Computed values

[HSE06+BSE] Ge1 O8 Zr3 (space group I-42m, No. 121), +0.75% [001]/[110] shear strain: binding energy of the lowest direct exciton = 0.561 eV, energy of the lowest bright exciton = 5.498 eV, refractive index at 589 nm with excitons = 2.236
[HSE06+BSE] Ba1 O8 P2 Zr1 (space group P-3m1, No. 164): binding energy of the lowest direct exciton = 1.100 eV, energy of the lowest bright exciton = 5.062 eV, refractive index at 589 nm with excitons = 1.792
[G0W0+BSE] Zr2TiHfO8 (space group C222): binding energy of the lowest direct exciton = 0.627 eV, energy of the lowest bright exciton = 4.278 eV, refractive index at 589 nm with excitons = 2.180
[HSE06+BSE] Ca1 O6 Si1 Te1 (space group P-6c2, No. 188): binding energy of the lowest direct exciton = 1.200 eV, energy of the lowest bright exciton = 4.745 eV, refractive index at 589 nm with excitons = 1.890
[G0W0+BSE] BaCN2 (space group R-3m), +1% biaxial strain in the (0001) plane, other dimensions held: binding energy of the lowest direct exciton = 1.347 eV, energy of the lowest bright exciton = 4.931 eV, refractive index at 589 nm with excitons = 1.868
[HSE06+BSE] Au1 K1 O8 Se2 (space group P-1, No. 2), lattice parameters set to RbAuSe2O8 values: binding energy of the lowest direct exciton = 2.477 eV, energy of the lowest bright exciton = 2.744 eV
[HSE06+BSE] InTaO4 (space group Cmmm): binding energy of the lowest direct exciton = 0.607 eV, refractive index at 589 nm with excitons = 2.206
[HSE06+BSE] GeS2 (space group P3121), +1.5% biaxial strain in the (0001) plane, other dimensions held: binding energy of the lowest direct exciton = 0.396 eV, energy of the lowest bright exciton = 2.637 eV, refractive index at 589 nm with excitons = 2.799; vs experiment: unstrained GeS2 (amorphous): refractive index = 2.2 (at 589 nm)
[HSE06+BSE] Ba2LaTaO6 (space group R-3) (remark: doubtful): binding energy of the lowest direct exciton = 0.669 eV, refractive index at 589 nm with excitons = 2.190
[HSE06+BSE] O6 S1 Si1 Sr1 (space group P312, No. 149): binding energy of the lowest direct exciton = 1.670 eV, energy of the lowest bright exciton = 5.770 eV, refractive index at 589 nm with excitons = 1.775
[HSE06+BSE] smithsonite (zinc carbonate): binding energy of the lowest direct exciton = 1.580 eV, energy of the lowest bright exciton = 6.060 eV, refractive index at 589 nm with excitons = 1.842; vs experiment: refractive index = 1.7
[HSE06+BSE] Br5 Cd1 Cl1 Rb1 Y1 (space group P1, No. 1), +2% uniaxial deformation along [001]: binding energy of the lowest direct exciton = 0.992 eV, energy of the lowest bright exciton = 3.686 eV, refractive index at 589 nm with excitons = 1.939
[HSE06+BSE] Ba4 S5 Se1 (space group Cm, No. 8): binding energy of the lowest direct exciton = 0.576 eV, energy of the lowest bright exciton = 2.234 eV
[HSE06+BSE] nitrogen (space group Immm, No. 71), P = 4.5 GPa: binding energy of the lowest direct exciton = 4.515 eV, energy of the lowest bright exciton = 7.292 eV, refractive index at 589 nm with excitons = 1.575; vs experiment: N2 (solid) at ambient pressure: refractive index = 1.22 (at 488 nm, 60 K)
[G0W0+BSE] CaV2O6 (space group C2/m): binding energy of the lowest direct exciton = 2.078 eV, energy of the lowest bright exciton = 3.024 eV, refractive index at 589 nm with excitons = 1.987
[HSE06+BSE] cristobalite-type boron phosphate, P = 4 GPa: binding energy of the lowest direct exciton = 1.413 eV, energy of the lowest bright exciton = 9.239 eV, refractive index at 589 nm with excitons = 1.669; vs experiment: BPO4 (high-cristobalite type, I-4) at ambient pressure: refractive index = 1.597 (at 589 nm, mean index)
[HSE06+BSE] Lu2 Nb1 O8 Ta1 (space group I-4, No. 82) (remark: doubtful): binding energy of the lowest direct exciton = 0.920 eV, energy of the lowest bright exciton = 5.220 eV, refractive index at 589 nm with excitons = 2.215
[HSE06+BSE] vacancy-ordered double perovskite Rb2SnCl6 (space group Fm-3m): binding energy of the lowest direct exciton = 1.345 eV, energy of the lowest bright exciton = 3.179 eV
[HSE06+BSE] strontium carbonate (space group R3m, No. 160), +1.5% uniaxial deformation along [0001]: binding energy of the lowest direct exciton = 2.146 eV, refractive index at 589 nm with excitons = 1.757; vs experiment: unstrained SrCO3 (Pnma): refractive index = 1.61 (at 589 nm)
[HSE06+BSE] Br6 K2 La1 Rb1 (space group R3, No. 146), -1% (0001) biaxial strain (remark: doubtful): binding energy of the lowest direct exciton = 2.023 eV, energy of the lowest bright exciton = 3.837 eV, refractive index at 589 nm with excitons = 1.798
[HSE06+BSE] stannic oxide (space group P6322, No. 182): binding energy of the lowest direct exciton = 1.141 eV, energy of the lowest bright exciton = 3.216 eV, refractive index at 589 nm with excitons = 1.809; vs experiment: SnO2 (P42/mnm): refractive index = 1.997 (at 589 nm); SnO2 (rutile, P42/mnm): exciton binding energy = 0.033 eV (single crystal, 1.3 K, Rydberg of series n = 2 to 5, exciton absorption series)
[HSE06+BSE] zircon-type hafnium orthosilicate: binding energy of the lowest direct exciton = 1.037 eV, energy of the lowest bright exciton = 6.588 eV, refractive index at 589 nm with excitons = 2.011
[HSE06+BSE] LiNbO3-type lithium tantalate: binding energy of the lowest direct exciton = 0.553 eV, energy of the lowest bright exciton = 4.953 eV, refractive index at 589 nm with excitons = 2.299; vs experiment: refractive index = 2.18 (single crystal, at 633 nm, listed as n0)
[HSE06+BSE] Ba1 O3 Sr2 (space group Immm, No. 71): binding energy of the lowest direct exciton = 0.555 eV, refractive index at 589 nm with excitons = 1.992